Computed values

Within r²SCAN, Na2HPO4 [P21] is found to have a density of 2.61 g/cm³, an energy above competing phases of -5 meV/atom and a cohesive energy of 4.58 eV/atom. In experiments on Na2HPO4 (nahpoite, P21/m), the density is 2.58 g/cm³ (X-ray density from cell).
Within HSE06, Sc2CaF8 [C222] is found to have a theoretical band gap of 8.9 eV.
Within r2SCAN+U, FeNa2O3 [Cc] is found to have a volume of 12 Å³ per atom.
Within PBE, chalcopyrite AgInS2 [I-42d] is found to have a density of 4.72 g/cm³, an energy above competing phases of -48 meV/atom and a cohesive energy of 3.18 eV/atom. In experiments on it, the density is 4.97 g/cm³ (chalcopyrite).